First-principles data

| Formula | Case | Method | Remark | Result |
|---|---|---|---|---|
| H-passivated Ge(110) | reaction GeH3SiH3(g) + H* → GeH3* + SiH4(g) (exchange with a surface group; the molecule's Ge atom gives one of its own H atoms to the leaving group, and takes the surface's) at a surface Ge atom, 1.36 nm² surface cell | ωB97M-V//r2SCAN+rVV10 with a CCSD(T) cluster correction | not checked against measurements | adsorption energy before reaction (negative if bound) -0.31 eV; reaction energy (from the separated reactants to the separated products) -0.43 eV; reaction energy (from the separated reactants to the adsorbed products, before desorption) -0.62 eV; desorption energy of the gaseous product 0.18 eV |
| H-covered Si(110) surface, apart from the reacting sites | reaction Si3H8(g) → Si2H5* + SiH3* (dissociative adsorption) at two top atoms that face each other across a trough (bare Si and bare Si), 1.25 nm² surface cell | rev-vdW-DF2//r2SCAN+rVV10 | not checked against measurements | adsorption energy before reaction (negative if bound) -0.55 eV; reaction energy (from the separated reactants to the product) -2.51 eV |
| (101) surface of α-cristobalite SiO2 with 4.9 Q³ silanols per nm² | reaction Ga-O-H* + SiH3(NiPr2) → Ga-O-SiH3* + HNiPr2 (next cycle's ligand exchange; following O-H* + GaMe3 → O-GaMe2* + CH4 and then O-GaMe2* + H2O → O-GaMe(OH)* + CH4 and then O-GaMe(OH)* + H2O → O-Ga(OH)2* + CH4; the grafted Ga is bonded to one O and one OH of the surface), 1.63 nm² supercell | HSE06-D3(BJ)//r2SCAN+rVV10 | not checked against measurements; the reference surface relaxed to a lower form; the starting fragment isn't quite the equation's | adsorption energy before reaction (negative if bound) -0.96 eV; reaction energy (from the separated reactants to the separated products) -0.61 eV; reaction energy (from the separated reactants to the adsorbed products, before desorption) -1.01 eV; desorption energy of the gaseous product 0.40 eV |